First-principles data

- Ni₄BeB₄ in P-4m2, no. 115: r2SCAN (remark: the magnetic order is undecided) maximum local magnetic moment 0.09 μB, saturation magnetisation μ_0M_s 0.04 T, absolute spin polarisation at the Fermi level 17 %, energy of the lowest non-ferromagnetic order relative to the ferromagnetic state 1.6 meV per magnetic atom
- ZrBeSi in P-6m2, no. 187: r2SCAN electrical resistivity due to phonon scattering at 300 K in the direction of highest conductivity, calculated with r²SCAN 12.93 μΩ·cm, ρ_max/ρ_min over crystal directions in r2SCAN 1.13, electrical resistivity due to phonon scattering at 77 K, calculated with Ziman's formula and the r2SCAN functional 1.16 μΩ·cm, r2SCAN phonon-limited TCR at 300 K 0.44 % per K, Drude mean free time of electrons at 300 K from the r2SCAN functional 63.9 fs, r2SCAN plasma frequency 2.34 eV
- RbCu3P in P4/nmm: r²SCAN+rVV10 net magnetization 0.0 μ_B/atom
- LiMnSb in P6₃mc, no. 186: r²SCAN+rVV10 hole effective mass in the heaviest direction 2.06 m0, vertical energy spacing from the valence band edge to the next band below 0.31 eV, minimum CB to CB+1 separation ΔE_min around the CBM 0.00 eV, smallest energy separation to the next band among states near the valence band maximum 0.00 eV
- NaAlSiS₄ in I-4, no. 82: r2SCAN theoretical density 2.02 g/cm3, energy relative to competing phases 74 meV per atom
- BaPt2Ge2 in I4/mmm: r2SCAN net magnetization 0.0 μ_B/atom
- CdZnV₄O₁₂ in P-1, no. 2: r2SCAN hole effective mass in the heaviest direction 4.28 m0, vertical energy spacing from the valence band edge to the next band below 0.22 eV, minimum CB to CB+1 separation ΔE_min around the CBM 0.03 eV, smallest energy separation to the next band among states near the valence band maximum 0.14 eV, energy of the lowest opposite-spin conduction state above the conduction band minimum 0.00 eV, depth of the highest opposite-spin valence state below the valence band maximum 0.00 eV
- Hf₂ZrN₃I₃ in Pmmn, no. 59: r²SCAN+rVV10 electron band mass 0.46 m0